Q: What does r2SCAN give for the (112) BaLa2ZnS5 surface [I4/mcm, tetragonal] (half a plane of Zn2S2 termination above S)?
A: The outer atoms move out from slab middle (Zn) is -0.49 Å and the outer atoms move out from slab middle (S) is -0.23 Å.

Q: What does HSE06 give for the I_Te defect in B8 magnesium telluride?
A: The transition level above valence band (+1/0) is 1.50 eV and the transition level below conduction band (+1/0) is 0.01 eV.

Q: What does r²SCAN+rVV10 with HSE06 band edges give for the P_S defect in 1T-zirconium disulphide (in the growth environment that most promotes this defect)?
A: The formation energy with Fermi level at valence band top (charge +3) is -1.40 eV, the formation energy with Fermi level at valence band top (charge 0) is 2.04 eV and the formation energy with Fermi level at valence band top (charge -1) is 2.61 eV.

Q: What does r2SCAN give for the (0001) Nb4GaC3 surface [P63/mmc, hexagonal] (Ga termination above Nb)?
A: The work function is 4.34 eV.

Q: What does HSE06 give for interstitial Cl in AcCl3 [P63/m]?
A: The transition level above valence band (+1/0) is 1.94 eV, the transition level below conduction band (+1/0) is 4.43 eV, the transition level above valence band (0/-1) is 3.02 eV and the transition level below conduction band (0/-1) is 3.35 eV.

Q: What does r2SCAN give for ScZr4Se8 [R-3m, rhombohedral]?
A: The formation energy is -1.66 eV/atom.

Q: What does r²SCAN+rVV10 give for the (001) C14H16CdN2O6S surface [C2/c, monoclinic] (H termination above 2 O)?
A: The surface energy is 0.25 J/m2.

Task: estimate the r2SCAN result for the (011) ScMnFe surface [Imma, orthorhombic] (Sc termination above Mn2Fe).
Answer: work function 2.52 eV

Q: What does r2SCAN give for the (001) Zn2Si2AsP3 surface [C2, monoclinic] (half a plane of As termination above Zn)?
A: The surface energy is 1.01 J/m2.

When In2Se3 (α) is measured, the electron affinity is 3.6 eV (nanostructure, 57 nm thick nanosheet).
Task: estimate the HSE06 result for the (10-10) surface of gamma-In2Se3 [P61] (ending in Se over half a plane of Se, 2 In, half a plane of Se and Se, from the bulk band edges).
Answer: electron affinity 4.03 eV

Task: estimate the r2SCAN result for the (01-15) delafossite silver aluminium oxide surface [R-3m, rhombohedral] (half a plane of Ag termination above O, from the bulk band edges).
Answer: electron affinity 2.82 eV

Q: What does r2SCAN give for the (110) C15 CaNi2 surface (Ni termination above CaNi)?
A: The work function is 3.92 eV.

Q: What does r²SCAN+rVV10 with HSE06 band edges give for Se on Te's site in Zn2TeSe [P-4m2] (in the growth that favours it most)?
A: The formation energy with Fermi level at valence band top (charge 0) is -0.07 eV.

Task: estimate the r2SCAN result for the (210) V4SiSe4S4 surface [F-43m, cubic] (Se (out of VSe) termination above S (out of SeS2), V, SeS (out of SeS2), V (out of VSe) and Si).
Answer: moment within spheres of topmost atoms (V) 0.84 μB

Task: estimate the r2SCAN result for the (100) Ba2SrB18 surface [P4/mmm, tetragonal] (3 B termination above 12 B).
Answer: work function 4.21 eV

Task: estimate the r²SCAN with HSE06 band edges result for the C_O defect in tantalum oxide nitride [C2/m, monoclinic] (4i, frac. coords. 0.36 0 0.79, growth conditions minimizing the defect's E_form) (remark: further charges may be stable).
Answer: formation energy with Fermi level at valence band top (charge +4) -3.81 eV, formation energy with Fermi level at valence band top (charge +3) -1.28 eV, formation energy with Fermi level at valence band top (charge +2) 0.67 eV, formation energy with Fermi level at valence band top (charge +1) 2.56 eV, formation energy with Fermi level at valence band top (charge 0) 4.62 eV and formation energy with Fermi level at valence band top (charge -1) 6.21 eV

Q: What does r2SCAN give for the Vac_In^{0} defect in In2AlN3 [Cmc21, orthorhombic] (In-rich regime)?
A: The formation energy is 6.26 eV.

Q: What does r²SCAN with HSE06 band edges give for the Ge_Hg defect in Ag2HgGeS4 [I-42m, tetragonal] (in the growth environment that most promotes this defect) (remark: further charges may be stable)?
A: The formation energy with Fermi level in mid gap is 0.84 eV.

Q: What does r²SCAN+rVV10 give for copper(I) tetrathiomolybdate [I-42m, tetragonal]?
A: The layer thickness between outermost nuclei is 2.58 Å, the layer strain when freed is 0.0 %, the layer spacing in the crystal is 5.04 Å and the shortest contact between layers is 3.65 Å.

Task: estimate the DD-RSH-CAM result for the Vac_Te defect in AgBi3Te5 [C2/m, monoclinic] (4i site at (0.34, 0, 0.76)) (remark: further charges may be stable).
Answer: transition level above valence band (+2/0) 0.16 eV and transition level below conduction band (+2/0) 0.38 eV

Q: What does r²SCAN with HSE06 band edges give for the Vac_S defect in wurtz-stannite AgCd2GaS4 (Wyck. 4b, frac. coords. 0.23 0.67 0.61) (remark: further charges may be stable)?
A: The transition level above valence band (+2/0) is 1.04 eV and the transition level below conduction band (+2/0) is 1.18 eV.

Q: What does r2SCAN give for the (010) CrB-type yttrium monosilicide surface (Y termination above Si)?
A: The tensile surface stress averaged over directions is 1.4 N/m.

Q: What does r2SCAN give for the (001) LaIrGe2 surface [Cmcm, orthorhombic] (LaIrGe2 termination above LaIrGe2)?
A: The work function is 3.93 eV.

Task: estimate the HSE06 result for the La_Ca defect in scheelite calcium wolframate (remark: further charges may be stable).
Answer: transition level above valence band (+1/0) 4.95 eV and transition level below conduction band (+1/0) 0.74 eV